Calculated properties

Compound & Space group & System & Functional & Remark & Result \\
\hline
hydroxylated m-ZrO$_2$(-111) with 4.5 × 10¹⁴ bridging OH/cm² & - & bis(ethylcyclopentadienyl)ruthenium adsorbed on a full inhibitor layer of acetic acid (bound by AcOH + OH* → C2H3O2* + H2O; 4.5 per nm²), less one molecule per cell,, 1.33 nm² periodic slab model & r2SCAN+rVV10 & not checked against measurements & molecular adsorption energy (negative if bound) -1.14 eV \\
hydroxylated monoclinic HfO2(-111), with 2.3 terminal OH and 2.3 bridging OH per nm² & - & band of the O-H stretch of OH bonded to Hf and Zn (one mode per cell) at the reacting site after the step O-H* + ZnEt2 → O-ZnEt* + C2H6, 1.3 nm² cell & GGA-PBEsol & such values missed their lab check in r2SCAN+rVV10; the product may have lower forms & wave number (harmonic) 3644 cm⁻¹ \\
O-covered Cu(100) at a coverage of 11.8 O atoms/nm², starting from the clean surface & - & reaction 1/2 O2(g) → O(surface), in-plane supercell area: 1.01 nm2 & RPBE//r2SCAN+rVV10 & r2SCAN+rVV10 missed its lab check; a rebuilt layer, which a real surface needn't reach & ΔE$_r$ averaged over coverage from 0 to this value -1.05 eV; average ΔE of reaction over the coverage range from 7.9 per nm² to the present coverage -0.53 eV \\
α-cristobalite SiO2(101) with 4.9 single silanols per nm² & - & reaction O-H* + SiMe2(NMe2)2 → O-SiMe(NMe2)2* + CH4 (first ligand exchange), 1.63 nm² cell & transition-state theory on r2SCAN+rVV10 & this method missed its lab check on barriers & log10(k/s⁻¹) from the adsorbed state at 100 °C -14.1; log10(k/s⁻¹) from the adsorbed state at 200 °C -8.4; log10(k/s⁻¹) from the adsorbed state at 300 °C -4.6; log10(k/s⁻¹) from the adsorbed state at 400 °C -2.0 \\
gas-phase protolysis Cu(Me-amd) + HI → CuI + HMe-amd & - & HMe-amd: N,N'-dimethylacetamidine, Me-amd: N,N'-dimethylacetamidinate & collision theory for hard spheres 5 Å across & not checked against measurements; no saddle was found, and the real rate may be far lower; the pair may be trapped as a complex & base-10 logarithm of an upper limit to the limiting high-pressure rate constant k$_∞$ in cm³ molecule⁻¹ s⁻¹ at 100 °C -9.6; base-10 logarithm of an upper limit to the limiting high-pressure rate constant k$_∞$ in cm³ molecule⁻¹ s⁻¹ at 200 °C -9.5; base-10 logarithm of an upper limit to the limiting high-pressure rate constant k$_∞$ in cm³ molecule⁻¹ s⁻¹ at 300 °C -9.5; base-10 logarithm of an upper limit to the limiting high-pressure rate constant k$_∞$ in cm³ molecule⁻¹ s⁻¹ at 400 °C -9.4 \\
Mn(EtCp)2 adsorbed on hydroxylated α-Al2O3(0001), with 15.3 bridging OH per nm² & - & coverage 0.73 per nm², intact & r2SCAN+rVV10 & - & surface distortion energy 0.01 eV; E(adsorbate in adsorbed geometry) − E(relaxed free adsorbate) 0.04 eV; interaction energy of the deformed adsorbate and surface -1.07 eV; non-local dispersion part of the adsorption energy -0.65 eV \\
lanthanum substituted on the hafnium site at the 180° domain wall on (110) in ferroelectric Pca2_1 Hf$_{0.5}$Zr$_{0.5}$O$_2$ & - & with the tetragonal pattern reversed and the polar layers in register, cations ordered in planes that alternate along c, charge -1, defect at (0.5, 0.5, 0) of the non-polar parent's cell, one defect per 74 Å² of wall, wall moving with oxygen crossing the cation plane & LDA on r2SCAN+rVV10 geometries & not checked against measurements; depends on the cell's width; uncorrected for its images' field, which can attract the wall & migration barrier for the domain-wall step through the defect, easier direction 0.141 eV; harder-direction activation barrier for a domain-wall step across the defect 0.634 eV; E$_a$ for domain-wall motion past the defect (overall, easy direction) 0.617 eV; overall energy barrier for the domain wall to pass the defect, harder direction 0.702 eV \\
NbPdSi & Pnma & r2SCAN structure, axes b < a < c & LAK + Boltzmann transport with a constant relaxation time & the same calculation in r2SCAN missed its lab check on Hall coefficients for a constant mean free path & ordinary R$_H$ at 295 K (H ∥ a, low-field limit, negative if electron-like) -4.22 ×10⁻¹⁰ m³/C; ordinary Hall coefficient for B ∥ b and ω$_{cτ}$ ≪ 1 at 295 K (R$_H$ < 0 for electrons) -6.20 ×10⁻¹⁰ m³/C; normal Hall coefficient at 295 K in a weak magnetic field parallel to c (negative for n-type conduction) -2.68 ×10⁻¹⁰ m³/C; direction-averaged initial slope dρ_H/dB of the ordinary Hall resistivity at 295 K (negative if electron-like) -4.37 ×10⁻¹⁰ m³/C \\